Simulation summary

compound & system & method & remark & outward kinetic energy left to the SO3 once it has escaped (estimated after a recoil of 2.898 eV) [eV] & outward kinetic energy left to the SO3 once it has escaped (estimated after a recoil of 4.094 eV) [eV] & outward kinetic energy left to the SO3 once it has escaped (estimated after a recoil of 6.824 eV) [eV] \\
\hline
monolayer of MoS2, then modified (added O: 11.5 per nm²) & recoil ejection of SO2 from the surface, kick along the outward normal to the group SO2 as a whole, which has 2 S-O bonds to the surface and whose S lies 3.55 Å below the highest atom, 1.40 nm² cell at 0 K & r2SCAN molecular dynamics & not checked against measurements & 0.18 & 1.24 & 3.75 \\